Calculated properties

Compound	Space group	Case	Functional	Remark	Result
alpha-Al₂O₃	-	vacancy on the Al sublattice complexed with H at an interstitial site (V_Al–Hᵢ), charge 0, spin 1, about C1 symmetry	HSE	the ground state is unsure	N↑ − N↓ summed over all Al atoms -0.03 electrons; N↑ − N↓ summed over all H atoms 0.00 electrons; N↑ − N↓ summed over all O atoms 2.03 electrons
wurtzite ZnO	P63mc	Na migration by the interstitial mechanism, path: the lowest for long-range travel within one plane, charge +1	r²SCAN	a rival form or path lies close; not checked against measurements	migration barrier at a hydrostatic volumetric strain of -1.5% 1.006 eV; migration barrier at a hydrostatic volumetric strain of +1.5% 0.862 eV; migration energy at -2% biaxial strain in the (001) plane 0.775 eV; migration energy at +2% biaxial strain in the (001) plane 1.080 eV; E_m under [100] uniaxial stress at -1% strain (most favourable orientation) 0.911 eV; E_m under [100] uniaxial stress at +1% strain (most favourable orientation) 0.951 eV
antipolar Pbca HfO₂ (001) slab in vacuum (6 cation layers)	-	indexed on a 10.0 × 5.2 × 5.0 Å cell, at +1.5% biaxial strain, bare	r²SCAN on r²SCAN+rVV10 geometries	not checked against measurements	surface energy per unit area (mean of both faces, relative to the equally strained crystal) 1.94 J m-2; excess energy over the strain-free bulk monoclinic polymorph (P21/c) 603.3 meV per cation; parent-crystal energy at the film's strain, referenced to the bulk monoclinic P21/c phase at zero strain 61.3 meV per cation; absolute difference in E_vac between the top and bottom surfaces 0.00 eV
amorphous gallium-zinc oxide (1:5 Ga:Zn)	-	Zn atom (neighbours O at 1.87, 1.94, 2.00 and 2.07 Å; nearest metal Zn at 3.02 Å; 2.45 Å from the defect) at interstitial H (charge +1; as a hydroxyl; nearest metals Zn at 2.3 Å, Zn at 2.4 Å, Zn at 2.5 Å, Zn at 2.7 Å and Zn at 3.0 Å)	r²SCAN	such values missed their lab check; a learned potential made the glass	C_Q(⁶⁷Zn) -21.4 MHz; asymmetry parameter η of the electric field gradient tensor 0.82
the CsCl-type NiAl(110) / 12.1 N atoms per nm² / CsCl-type NiAl(110) junction	-	listed from the bottom up, close-packed rows parallel	RPBE	the same calculation in r2SCAN missed its lab check; an idealized interface; the parted faces rebuild; a lower structure may exist	W_sep at the weakest cut 1.87 J m-2
gaseous Zr(SH)	-	name: (sulfanyl)zirconium	PBE0-D3(BJ)//ωB97X-D3(BJ)	not checked against measurements	anion vertical detachment energy (after anion rearrangement) 1.52 eV
low-cristobalite SiO₂(101) carrying 4.9 surface-bound Cl per nm²	-	reaction Cl* + BuSH → SBu* + HCl (BuSH = butanethiol), 1.63 nm² cell	optB88-vdW//r²SCAN+rVV10	not checked against measurements	reaction energy with the products still adsorbed, referenced to the separated reactants -0.25 eV; net reaction energy with reactants and products at infinite separation 0.12 eV; desorption energy E_des of the gas-phase product 0.37 eV
NaTaO₃ (ilmenite type)	-	stress-free, space group R-3	r²SCAN+rVV10	not checked against measurements; the ilmenite-type cell's phonons weren't tested	min(a, b, c) 5.322 Å; intermediate lattice parameter 5.322 Å; largest unit cell length 15.410 Å; volume per formula unit 63.01 Å^3; maximum atomic displacement from ideal positions 0.06 Å
cubic RhSi	No. 198	vacancy on the Si sublattice (V_Si)	GGA-PBEsol	the same calculation in r2SCAN missed its lab check on diffusion in compounds	effective defect formation energy in the stoichiometric compound at 300 °C 1.32 eV
CO-covered Al-terminated Al₃Ti(110)	-	1.4 nm² cell	r²SCAN+rVV10//rev-vdW-DF2	not checked against measurements; the surface itself rearranges	average adsorption energy per adsorbate at a coverage of 6.4 nm⁻² (negative if bound) -1.10 eV; average adsorption energy per adsorbate at a coverage of 8.6 nm⁻² (negative if bound) -1.05 eV
bare TiN(100)	-	MoO2Cl2 adsorbed on a full inhibitor layer of CF3COOH (bound by CF3COOH → C2O2F3* + ½ H2; 5.6 per nm²), less one molecule per cell,, 1.78 nm² cell	r²SCAN+rVV10	-	smallest separation between an Mo atom of the molecule and an F atom of an inhibitor 2.42 Å; minimum interatomic distance between Cl of the adsorbed molecule and Ti of the substrate surface 2.56 Å; minimum interatomic distance between O of the adsorbed molecule and Ti of the substrate surface 1.85 Å; h(Mo) of the precursor above the uppermost heavy atom of the unperturbed layer -1.3 Å; sum of the Bader net atomic charges over the adsorbed molecule -0.52 e
rock salt GaN with Yb on 16.7% of the cation sites	-	stress-free, one quasi-random Ga40Yb8N48 cell	HSE06 on r²SCAN+rVV10 geometries	the same calculation in r2SCAN+rVV10 missed its lab check	relative energy with respect to the wurtzite phase 700.1 meV per formula unit
the gas-phase dissociation CF2Cl2 → CF2Cl + Cl	-	-	CCSD(T)//ωB97X-D3(BJ)	not checked against measurements	bond strength (BDE, 0 K) 3.44 eV
Al–La pair (neutral atoms, isolated)	-	lowest electronic state found, relative to the separate atoms	scalar-relativistic r²SCAN	not checked against measurements; r2SCAN's free La atom has a configuration that isn't the lowest in CCSD(T)	interatomic potential energy U(r) at r = 0.9 Å 192.5 eV; interatomic potential energy U(r) at r = 1 Å 133.8 eV; interatomic potential energy U(r) at r = 1.1 Å 95.49 eV; interatomic potential energy U(r) at r = 1.2 Å 67.95 eV; interatomic potential energy U(r) at r = 1.3 Å 47.13 eV; interatomic potential energy U(r) at r = 1.4 Å 31.79 eV
w-AlN	-	C at an interstitial site (Cᵢ), net spin 0 μB at charge +2 and 1 μB at charge +1, in a metastable form at charge +2	HSE	-	mass-weighted atomic displacement between the relaxed +2 and +1 charge states 3.56 amu^½ Å; maximum atomic displacement between charge states +2 and +1 0.58 Å
SiFN(CH₃)₂ adsorbed on Si-terminated PtSi(011) (axes b < a < c)	-	-	rev-vdW-DF2	this method missed its lab check	E_form relative to CH₄, NH₃, SiH₄, HF and H₂ gases -1.08 eV